Simulation summary

| crystal | case | functional | remark | P_ionic from formal oxidation states [μC/cm²] |
|---|---|---|---|---|
| 4-formula-unit SrTiO3 perovskite supercell with 1 Ba substituted for Sr | (001) film at -2% biaxial strain, space group Cmm2, pseudocubic axes a ≤ b | LDA | not checked against measurements; for one orientation of the dopants; the cell is polar, so this may be a frozen ferroelectric's response; omits the quantum motion that keeps real SrTiO3 non-polar; includes local shifts around the defects | 17.3 |